We ran rev-vdW-DF2 on S at a subsurface interstitial site of Rh(110) (1.6 S nm⁻², minimum-energy subsurface site no deeper than 2.15 Å) (remark: a host atom moved far off its site) and found that its vibrational frequency of S in the fixed host (lowest of three modes) is 242 cm⁻¹, its vibrational frequency of S in the fixed host (middle of three modes) is 305 cm⁻¹ and its vibrational frequency of S in the fixed host (highest of three modes) is 426 cm⁻¹.